At the HSE06 ΔSCF on r2SCAN geometries level, the N-Zr pair (N_O–Zr_Sc) in cubic scandia (charge -2, on the Sc site with 6 O at 2.08 to 2.16 Å, atom: N with 3 Sc at 2.07 to 2.10 Å and 1 Zr at 2.10 Å, part of the defect) (remark: such values missed their lab check) shows a core-level N 1s binding-energy shift (relative to N on O's site at charge -1) of 0.07 eV.